Task: estimate the r²SCAN+rVV10 result for SnS/TiNBr bilayer (remark: unreliable, as it has next to no gap).
Answer: interfacial binding energy (Eb) 14.5 meV Å⁻², van der Waals gap 3.41 Å and interlayer dipole step -0.734 eV